Calculated properties

crystal	space group	case	method	remark	result
wurtzite AlN	P63mc	Ge_Al, charge +1	r²SCAN	-	avg. Bader charge (4 N sites, 1.9 Å from defect center) -2.14 e; q_Bader(N) for one atom 3.1 Å from the defect center -2.41 e; avg. Bader charge (11 Al sites, 3.1 Å from defect center) 2.41 e
*Ti(NH2)I → *Ti(NH2) + *I on the N/Ti-terminated TiN(100) facet	-	-	rev-vdW-DF2	this method puts whole depositions too far uphill	ΔE of reaction with adsorbates at infinite separation 1.42 eV
monoclinic HfO2	-	Co_i, charge +3, spin 1, about Ci symmetry, nucleus: O with 4 Hf at 2.15 to 2.27 Å, 2.58 Å from the atom with the most spin, mean of 2 alike	HSE06	the sign means little, as η is near 1	nuclear quadrupole coupling constant of ¹⁷O 1.55 MHz; asymmetry parameter η 0.98
wurtzite Al0.67Sc0.33N:Si with 6.25% cation-site substitution and 2.08% of cation sites vacant for charge compensation	-	stress-free, one quasi-random Al28Sc16Si3N48 cell	LDA	-	static dielectric constant perpendicular to c at fixed strain 10.09; clamped static relative permittivity along the c axis 13.96